Computed values

formula & system & functional & remark & result \\
\hline
fully H-covered 4H-SiC(0001) (one adatom on each surface Si site) & N atom (in N2, which has no bond to the surface; bonded to N; accepting an H bond from O; one of 2 alike) of reacted N2O (split into N2 (with no bond to the surface) and OH (with H from the slab, on Si)), surface coverage 1.02 nm⁻² & r2SCAN ΔSCF on r2SCAN+rVV10 geometries & not checked against measurements; other products may be lower & nitrogen 1s binding energy shift excluding final-state relaxation (measured from N bonded to one neighbouring N in N2O vapour) 0.86 eV \\
near-interface Ga dangling bond with three N back-bonds at SiO2 on both polar faces of Al0.25Ga0.75N & 0.6 Å into the Al0.25Ga0.75N from interface 1, the metal face, (0001), of Al0.25Ga0.75N against SiO2, total charge 0, reaction: Ga• + HCl → Ga-Cl + H & r2SCAN & one path at one site in one model; the released atom ends up bonded, not free; an end point may not be fully relaxed; may include a change elsewhere in the stack; more than one step, with one saddle converged; the path dips below its start; not checked against measurements & energy barrier from the initial state to the transition state 0.35 eV \\